Simulation summary

With BEEF-vdW, we obtain for monoclinic MnCoPd2Ni6 (C2, no. 5) (remark: doubtful: it includes the strain energy of another functional's geometry) a mixing enthalpy with respect to Imm2 CoPdNi3 and Imm2 MnPdNi3 of -7.147 meV/atom.